DFT results

Crystal  Space group  System  Functional  Remark  Result
InPS₃Se  No. 1  -  DFT-r2SCAN  -  m_h* (harmonic average over directions) 0.817 mₑ; polycrystalline shear modulus in the Voigt-Reuss-Hill approximation 12.71 GPa; VRH-averaged elastic modulus E 31.86 GPa; Poisson's ratio (Voigt–Reuss–Hill average) 0.253; longitudinal acoustic velocity (polycrystalline average) 3.349 km s⁻¹
C₁₀H₄Cl₂N₄Se₄  No. 14  on the lattice of C10H4Cl2N4S4  DFT (LDA)  -  computed min. direct gap 1.350 eV
CuNbSe3  R-3  -  EV93  -  near-Fermi-level density of states (DOS, window half-width ≈ 0.2 eV) 0.350 states/eV per atom
Nb₄CN₃  No. 65  -  DFT-HSE06  -  computed bandgap 0.00 eV
ordered Ge₀.₅Si₀.₅O₂  No. 20  -  GW (G0W0 from PBE)  -  computed min. direct gap 7.448 eV
Co₇Sn  No. 225  -  WC  doubtful  near-Fermi-level density of states (DOS, window half-width ≈ 0.2 eV) 1.405 states/eV per atom
CrCo₂B₄  No. 71  -  DFT-r2SCAN  -  atomic volume 7.5 Å³/atom
Ca₄O₂TeSe  No. 38  -  DFT-r2SCAN  -  enthalpy of formation -2.54 eV atom⁻¹
NbV₅  No. 65  -1.5% biaxial strain in the (001) plane, other dimensions held  DFT-HSE06  -  computed bandgap 0.00 eV
PbZnTe₂  No. 160  -1% biaxial strain in the (0001) plane  rVV10  -  computed bandgap 0.64 eV
RhPt₃  No. 221  +2.4% biaxial strain in the (001) plane  vdW-DF-cx  -  near-Fermi-level density of states (DOS, window half-width ≈ 0.2 eV) 1.828 states/eV per atom; average electron speed at the Fermi level 3.336 10⁵ m/s; strain energy 14.71 meV atom⁻¹; average in-plane stress (σ_xx + σ_yy)/2 (tensile > 0) 6.294 GPa
V₆WPd  No. 139  -  DFT-PBEsol  without LO-TO splitting  top zone-centre optical mode 313 cm-1
Gd2CN2O2  P-3m1  +1.6% biaxial strain in the (0001) plane  DFT-PBEsol  -  magnetization M 2.00 μB/atom
SrB₂O₃F₂  No. 157  -  DFT-HSE06  -  enthalpy of formation -3.10 eV atom⁻¹
VPt₂S₂Se₄  No. 156  no spin  r2SCAN+D3(BJ)  -  a-axis length 3.550 angstrom; cell parameter along the c axis 16.75 angstrom; ρ 7.460 g/cm^3; ⟨d_NN⟩ 2.463 angstrom
Ba₃Sr₃Ir₃Al₂Ga  No. 8  +1.6% uniaxial strain along [010]  DFT (LDA)  -  near-Fermi-level density of states (DOS, window half-width ≈ 0.4 eV) 0.833 states/eV per atom